Simulation summary

| crystal | case | method | remark | decadic logarithm of the reactive sticking coefficient at 300 °C in the absence of blocking by the layer |
|---|---|---|---|---|
| (CH3)3CNH2* dissociation to CH3C(CH2)(CH3)NH2* and H* on the PhEt-covered Mo(110) surface (1.7 PhEt/nm²) | 1.75 nm² cell, PhEt: ethylbenzene | harmonic transition-state theory on optB88-vdW//rev-vdW-DF2 | the same calculation in rev-vdW-DF2 missed its lab check on clean surfaces' barriers; the layer rearranges into a higher form than its reference, and a lower one may exist; the search may have missed a lower arrangement of the layer; any barrier to entering the layer is left out; may be too fast, as any rise to the separated fragments isn't counted | -1.6 |